First-principles data

[DFT-r2SCAN] Ga7BN8 in Cm, B and Ga on each other's sites, charge: 0: ΔE for site exchange of a nearby atom pair = -1.28 eV